Simulation summary

Formula & Space group & System & Method & Remark & Activation energy of diffusion at a fixed vacancy concentration [eV] \\
\hline
Ru2Al3 & I4/mmm, #139 & Ir diffusion via vacancies, substitutional on the Ru site, paired with V_Ru & PBEsol on r²SCAN geometries & the same calculation in r2SCAN missed its lab check & 3.43 \\
Ni2Si & Pnma, #62 & Fe diffusion via vacancies, Ni sublattice, paired with V_Ni, lattice parameters b < a < c & PBEsol on r²SCAN geometries & the same calculation in r2SCAN missed its lab check & 1.33 \\